{"formula": "Si0.5Ge0.5(100)-(2×1), with one Cl on each dimer atom", "case": "surface Si atom (bonded to Cl and 3 Ge; 2.0 Å below the surface's top heavy atom)", "xc": "PBEsol ΔSCF on r2SCAN+rVV10 geometries", "remark": "one random arrangement of the alloy", "Si 2p3/2 core-electron binding energy (CEBE) relative to vacuum after calibration to a single measured line [eV]": 106.09, "Si 2p3/2 core-level shift with respect to the substrate line [eV]": 0.73}
{"formula": "cubic Y2O3", "sg": "Ia-3", "case": "Cd on Y's site, on the 8a site with 6 O neighbours at a mean 2.28 Å, with the pure elements as reservoirs", "xc": "rev-vdW-DF2 with HSE06 band edges", "remark": "not checked against measurements", "formation energy (E_F = E_g/2) [eV]": 6.62, "favoured charge state with the Fermi energy at the middle of the band gap [e]": -1}